AlN(0001) with 3/4 ML NH2 and 1/4 ML NH3 on the Al top layer, recoil ejection of Al(NH2) from the surface, Al(NH2) launched as a whole along the outward normal, its Al having 3 bonds to surface N and lying 2.42 Å below the outermost atom, 1.00 nm² surface cell, T = 0 K | r2SCAN meta-GGA | mean Al-N bond length between it and the substrate before the kick: 1.90 Å | length of the group's internal Al-N bond before the kick: 1.86 Å | group-internal mean N–H bond length, pre-kick: 1.01 Å | sum of Bader charges over the group's atoms prior to recoil: 1.62 e | atoms-in-molecules (AIM) charge on the kicked Al before the impulse: 2.40 e | average net atomic charge (Bader) per N atom bonded to it before the recoil is applied: -2.39 e